Computed values

Sc₂MoMn in P4mm, tetragonal, (110)-oriented surface, 6.4 Å thick film
functional: r2SCAN+rVV10
surface energy per unit area: 1.8 J/m2

nickel polonide in P6₃/mmc, hexagonal, (101̄0)-oriented surface, 10.8 Å thick film
functional: HSE12s
remark: doubtful: it includes the strain energy of another functional's geometry
surface energy per unit area: 0.4 J/m2

Tl₄InBr₅ in I4/m, tetragonal, (100)-oriented surface, 20.7 Å thick film
functional: DFT-LDA
remark: doubtful: it includes the strain energy of another functional's geometry
surface energy per unit area: 0.2 J/m2

Ni₃Sn₄ in R3̄m, rhombohedral, (0001)-oriented surface, 8.7 Å thick film
functional: optB86b-vdW
remark: doubtful: it includes the strain energy of another functional's geometry
surface energy per unit area: 0.9 J/m2

Au5Zn2 in C2/c, (001) surface, 11.0 Å film
functional: r2SCAN+SOC
remark: doubtful: it includes the strain energy of another functional's geometry
surface energy per unit area: 0.9 J/m2

MnP-type PdSn, (110)-oriented surface, 9.9 Å thick film
functional: PET-MAD-S 1.6 (machine-learned potential)
surface energy per unit area: 1.2 J/m2

YbPd₂Si in Pnma, orthorhombic, (010)-oriented surface, 6.9 Å thick film
functional: r2SCAN meta-GGA
surface energy per unit area: 1.5 J/m2

IrRh₂Pt in R3̄m, rhombohedral, (112̄0)-oriented surface, 5.4 Å thick film
functional: HSE12s
remark: doubtful: it includes the strain energy of another functional's geometry
surface energy per unit area: 2.8 J/m2

Na3LuCl6 in R-3, (10-10) surface, 8.1 Å film
functional: DFT (PBEsol)
surface energy per unit area: 0.2 J/m2

BaCaZn in C2/m, monoclinic, (010)-oriented surface, 4.4 Å thick film
functional: HSEsol
remark: doubtful: it includes the strain energy of another functional's geometry
surface energy per unit area: 0.5 J/m2

BaMg₂FeH₈ in P3̄m1, trigonal, (101̄0)-oriented surface, 3.9 Å thick film
functional: r2SCAN meta-GGA
surface energy per unit area: 0.5 J/m2

Ta₂W₅ in R3̄m, rhombohedral, (0001)-oriented surface, 6.4 Å thick film
functional: EAM (force field)
surface energy per unit area: 3.1 J/m2

BaSr₂Ga₂Si₂ in Immm, orthorhombic, (010)-oriented surface, 12.1 Å thick film
functional: r2SCAN meta-GGA
surface energy per unit area: 1.0 J/m2

ZnSnAsSb in Cc, monoclinic, (010)-oriented surface, 12.9 Å thick film
functional: DFT (PBEsol)
surface energy per unit area: 0.6 J/m2

NbFe3Ga2 in P-3m1, (10-10) surface, 10.7 Å film
functional: DFT (PBEsol)
surface energy per unit area: 2.7 J/m2

V₉Mo in C2/m, monoclinic, (110)-oriented surface, 8.0 Å thick film
functional: DFT (PBEsol)
surface energy per unit area: 3.0 J/m2

MgSc₄Ag₅ in P4/mmm, tetragonal, (110)-oriented surface, 9.4 Å thick film
functional: PET-OMat-S (machine-learned potential)
surface energy per unit area: 1.0 J/m2

Y₂Pt₂In in P4/mbm, tetragonal, (100)-oriented surface, 3.8 Å thick film
functional: PET-MAD-S 1.6 (machine-learned potential)
surface energy per unit area: 1.4 J/m2

SrGeTeO₆ in P312, trigonal, (112̄0)-oriented surface, 10.2 Å thick film
functional: DFT (PBEsol)
surface energy per unit area: 1.2 J/m2

In₁₀Sn₄Bi in I4/m, tetragonal, (100)-oriented surface, 11.2 Å thick film
functional: DFT (PBEsol)
surface energy per unit area: 0.4 J/m2

Ag₃PSe₄ in Pmn2₁, orthorhombic, (100)-oriented surface, 15.7 Å thick film
functional: HSE06 hybrid DFT
surface energy per unit area: 0.2 J/m2

tin ditelluride in P3̄m1, trigonal, (101̄1)-oriented surface, 9.3 Å thick film
functional: HSE06 hybrid DFT
remark: doubtful: it includes the strain energy of another functional's geometry
surface energy per unit area: 0.4 J/m2

Sr₂IrZn in R3m, rhombohedral, (112̄0)-oriented surface, 6.5 Å thick film
functional: DFT (PBEsol)
surface energy per unit area: 0.8 J/m2

Ag₂CuAl in P4mm, tetragonal, (110)-oriented surface, 4.3 Å thick film
functional: HSE06 hybrid DFT
remark: doubtful: it includes the strain energy of another functional's geometry
surface energy per unit area: 1.1 J/m2

Ti3In in Pmmn, (100) surface, 11.8 Å film
functional: r2SCAN meta-GGA
surface energy per unit area: 1.8 J/m2

Mg₂Zn₃S₄Te in R3m, rhombohedral, (112̄0)-oriented surface, 3.9 Å thick film
functional: MACE-MPA-0+D3(BJ) (machine-learned potential)
surface energy per unit area: 0.4 J/m2

LiSnBr₃ in R3c, rhombohedral, (112̄0)-oriented surface, 10.8 Å thick film
functional: DFT (PBEsol)
surface energy per unit area: 0.2 J/m2

Hf₂CSn in R3m, rhombohedral, (112̄0)-oriented surface, 9.9 Å thick film
functional: r2SCAN+SOC
remark: doubtful: it includes the strain energy of another functional's geometry
surface energy per unit area: 2.1 J/m2

Cu₂SiS₃ in Fdd2, orthorhombic, (010)-oriented surface, 11.0 Å thick film
functional: DFT-LDA
remark: doubtful: it includes the strain energy of another functional's geometry
surface energy per unit area: 0.6 J/m2

KInH in R-3m, (11-20) surface, 10.2 Å film
functional: r2SCAN meta-GGA
remark: doubtful: it includes the strain energy of another functional's geometry
surface energy per unit area: 0.4 J/m2

SrCa2Ir in Cmcm, (001) surface, 9.2 Å film
functional: mBEEF
remark: doubtful: it includes the strain energy of another functional's geometry
surface energy per unit area: 0.5 J/m2

CaIrGaAl in R3m, rhombohedral, (112̄0)-oriented surface, 12.8 Å thick film
functional: vdW-DF-cx
remark: doubtful: it includes the strain energy of another functional's geometry
surface energy per unit area: 1.5 J/m2